IrAsS (space group Pca21) was studied in r2SCAN, where its energy of the nonpolar reference structure relative to the polar phase equals 572 meV per atom. Ag₂SnTe₂Se (space group Cmc2₁, no. 36) was studied in r2SCAN+rVV10, where its energy of the nonpolar reference structure relative to the polar phase equals 82.1 meV per atom.